1. 4H-SiC, complex of magnesium at the silicon position and magnesium at the silicon position, 4H polytype, charge +1, spin 5/2, on the hexagonal site of Si and the quasi-cubic site of Si, about Cs symmetry, nucleus: C with 2 Si at 1.81 to 1.82 Å and 2 Mg at 2.06 to 2.08 Å, with the most spin: r2SCAN on HSE06 geometries (remark: in a test radical the isotropic part was over 25% off the all-electron value) isotropic ¹³C hyperfine coupling constant 18.4 MHz, b(¹³C) (where A∥ = a + 2b) 10.1 MHz
2. C in Fd-3m, N on C's site next to O on C's site, charge 0, spin 1/2, about Cs symmetry, nucleus: C with 4 C at 1.54 to 1.55 Å, 2.51 Å from the atom with the most spin, mean of 2 alike: DD-PBE0 on HSE06 geometries isotropic ¹³C hyperfine coupling constant 15.0 MHz, b(¹³C) (where A∥ = a + 2b) 1.43 MHz, N↑ − N↓ in the atom's Voronoi cell 0.011 electrons